Formula & Case & Method & Remark & Thermodynamic threshold (T = 0 K) [eV] \\
\hline
electron-attachment-induced cleavage of vapor-phase SiFCl$_{2}$I into neutral SiCl$_{2}$I and the atomic fluorine anion & - & PBE0-D3(BJ)//ωB97X-D3(BJ) & not checked against measurements & 2.95 \\
gas-phase dissociative electron attachment e⁻ + SnMe(vinyl) → SnMe + C2H3⁻ & - & PBE0-D3(BJ)//ωB97X-D3(BJ) & not checked against measurements & 2.19 \\
gas-phase ion-pair formation e⁻ + Si2H5(NiPr2) → SiH3SiH2NCH(CH3)2⁺ (rearranged) + iPr⁻ + e⁻ & parent molecule: (diisopropylamino)disilane & CCSD(T)//ωB97X-D3(BJ) & not checked against measurements & 8.36 \\
gas-phase ion-pair formation e⁻ + Zr(NMe2)(OH) → Zr(OH)⁺ + NMe2⁻ + e⁻ & - & B2GP-PLYP-D3(BJ)//ωB97X-D3(BJ) & not checked against measurements; a ground state's spin is unsure & 9.48 \\
electron-attachment-induced cleavage of vapor-phase HfClBr into neutral HfBr and the atomic chlorine anion & - & PBE0-D3(BJ)//ωB97X-D3(BJ) & not checked against measurements & 1.77 \\
gas-phase ion-pair formation e⁻ + PdCp(OH) → Pd(OH)⁻ + Cp⁺ + e⁻ & - & PBE0-D3(BJ)//ωB97X-D3(BJ) & not checked against measurements; a ground state's spin is unsure & 9.28 \\
ionizing electron–Pb(OH)$_{4}$ collision producing Pb(OH)$_{3}$ + OH⁺ + 2e in the gas phase & - & PBE0-D3(BJ)//ωB97X-D3(BJ) & not checked against measurements & 15.27 \\
ion-pair production in the gas phase (e + NHCl$_{2}$ → NHCl⁺ + Cl⁻ + e) & - & r²SCAN-D4//ωB97X-D3(BJ) & not checked against measurements; a ground state's spin is unsure & 8.66 \\